rev-vdW-DF2 gives MoBr4 adsorbed on Mo(110) (remark: some starts fell apart, so it may be short-lived) a shortest Mo(adsorbate)–Mo(surface) bond length of 2.48 angstrom, a nearest surface Mo distance from adsorbate Br of 2.71 angstrom and a max. Mo-Br bond length (adsorbate) of 2.96 angstrom.